Calculated properties

Compound, Space group, System, Theory, Remark, Result
Ti6ON, P-31c, -, r²SCAN, -, γ (most stable face and termination) 1.97 J/m2; work function Φ for the most stable facet and termination 3.87 eV
KNiIO6, "P312, No. 149", -, r2SCAN+U, -, mean atomic volume 14.3 Å³ per atom
Mg2HfIn3, Cmmm, (110) surface, r²SCAN, -, specific surface energy 0.93 J/m2
Mg4CdTe5, "P3m1, No. 156", "neutral tellurium vacancy defect (v_Te), Te-rich", r2SCAN+rVV10, -, defect formation energy 3.02 eV
LaNi5Ge3, "Cmcm, No. 63", helium in an interstitial position (He_i), r²SCAN, -, He binding energy (one added atom) -2.08 eV; volume change on inserting one He atom 5.9 Å^3; net spin moment change of the simulation cell after inserting one helium atom 0.00 μ_B
wolframite-type MnMoO4 (010), -, -, r2SCAN+rVV10, -, semi-local DFT electron affinity (EA) 4.25 eV; VBM depth below vacuum (semi-local functional) 5.38 eV
Y3N2, "R-3m, No. 166", -, r²SCAN, -, surface energy γ of the lowest-energy face in its most stable termination at the nitrogen-rich limit 1.03 J/m2; N-rich-limit work function ϕ of the energetically favoured termination of the easiest-to-form face 3.54 eV
LaFe2Ge2, "I4/mmm, No. 139", -, r²SCAN, -, ΔH_f -0.44 eV/atom
Zr2W3Si4, Pnma, (021) surface, r²SCAN, -, electron work function 4.37 eV
Mn2HfS6, P-3m1, -, HSE, -, calculated E_gap 0.18 eV
Ag2TeO3 (010), "P21/c, No. 14", -, r²SCAN, -, specific surface energy 0.38 J/m2
TiIrBe4, "F-43m, No. 216", -, r²SCAN, -, density ρ 7.72 g cm⁻³; decomposition energy (negative if stable) -107 meV/atom; atomization energy per atom 5.13 eV/atom; DOS at E_F 0.40 per eV per atom
ilmenite-type MnGeO3, "R-3, No. 148", -, r²SCAN, -, ΔH_f -1.89 eV/atom
Ho5Tl3 (102), "I4/mcm, No. 140", -, r²SCAN, -, electron work function 3.55 eV
Ga2SiTe, "I-42d, No. 122", -, an optimally tuned hybrid with spin-orbit coupling, -, calculated E_gap 1.25 eV
Ba4Ca3, "I4/mmm, No. 139", -, r²SCAN, -, max. atomic moment 0.09 μ_B; μ_0M_s 0.00 T; abs(P(E_F)) 0.00 %
ZrPdSn (111), "F-43m, No. 216", -, r2SCAN+rVV10, edges about 0.4 eV deeper on a face of like energy, semi-local DFT electron affinity (EA) 3.52 eV; VBM depth below vacuum (semi-local functional) 4.08 eV
Sc3GeSe2, "Immm, No. 71", -, r²SCAN, 85% if the elements aren't told apart, Wulff area ratio A_{hkl}/A_total for the dominant form 51 %
MnPd6Bi, "Fm-3m, No. 225", -, r²SCAN, -, mean atomic volume 16.1 Å³ per atom
MgZn3S4 (110), "P-43m, No. 215", -, r2SCAN+rVV10, -, semi-local DFT electron affinity (EA) 3.53 eV; VBM depth below vacuum (semi-local functional) 6.46 eV
Ga2TeS2, I41md, neutral S vacancy, r²SCAN, -, vacancy-induced change in total magnetic moment 0.00 μ_B
Y2Au2Zn15, "R-3m, No. 166", -, r²SCAN, -, net magnetization 0.00 μB/atom
In6TeO12, R-3, -, HSE, or more, minimum vertical separation between the two lowest conduction bands near the CBM (HSE06) 3 eV
FeNiSi, "Pnma, No. 62", -, r²SCAN, -, max. atomic moment 2.32 μ_B; μ_0M_s 0.00 T; abs(P(E_F)) 0.00 %; E(lowest non-FM order) − E(FM) -19 meV per magnetic atom